{"compound": "indium phosphide (InP)", "space_group": "F-43m, #216", "system": "substitutional Te on the P site at the P-core 90° Shockley partial, Burgers vector 1/6⟨112⟩, line along ⟨110⟩, glide plane (111), core structure: glide set, with the double-period reconstruction, one defect per 16.7 Å of line", "method": "r2SCAN", "remark": "this method missed its lab check in Si; only the best place tried, as it's hardly bound or is repelled; includes the potential of a charged line, which depends on the cell", "segregation energy to the dislocation for charge state +1, sign chosen so that positive means attraction [eV]": -0.01}
{"compound": "silicon carbide (SiC)", "space_group": "P6_3mc, #186", "system": "C-site Si at the Si core of the basal 90° Shockley partial dislocation, 4H polytype, Burgers vector 1/3⟨1-100⟩, line along ⟨11-20⟩, glide plane (0001), core structure: glide set, with the double-period reconstruction, one defect per 12.3 Å of line", "method": "HSE06 on r2SCAN geometries", "remark": "the same calculation in r2SCAN missed its lab check in Si", "segregation energy to the dislocation for charge state 0, sign chosen so that positive means attraction [eV]": 2.36, "segregation energy to the dislocation for charge state +1, sign chosen so that positive means attraction [eV]": 2.72}
{"compound": "silicon (Si)", "space_group": "Fd-3m, #227", "system": "interstitial He at the full screw dislocation core, Burgers vector 1/2⟨110⟩, line along ⟨110⟩, core structure: glide set, reconstructed with a double period, one defect per 15.4 Å of line", "method": "dielectric-dependent r2SCAN hybrid on r2SCAN geometries", "remark": "the same calculation in r2SCAN missed its lab check; the clean core has a lower form, which was corrected for", "segregation energy to the dislocation for charge state 0, sign chosen so that positive means attraction [eV]": 0.65}
{"compound": "gallium arsenide (GaAs)", "space_group": "F-43m, #216", "system": "substitutional Cr on the Ga site at the As core of the Lomer edge dislocation, Burgers vector 1/2⟨110⟩, line along ⟨110⟩, glide plane (001), core structure: 5/7 ring, one defect per 16.0 Å of line", "method": "HSE06 on r2SCAN geometries", "remark": "the same calculation in r2SCAN missed its lab check in Si; may be much too strong, as the cell's other dislocations add to the shear; includes the potential of a charged line, which depends on the cell; the crystal between the cell's cores is strongly sheared", "segregation energy to the dislocation for charge state -1, sign chosen so that positive means attraction [eV]": 1.26}